First-principles data

Within PBE, Fe₅Mn (P-3m1, trigonal) is found to have a calculated density of 8.715 g cm⁻³, an average distance from each atom to its closest neighbor of 2.457 Å, a length of lattice vector a of 2.464 Å, a cell length c of 12.11 Å and a mean bond length between the Mn site and its 12 nearest neighbours of 2.462 Å.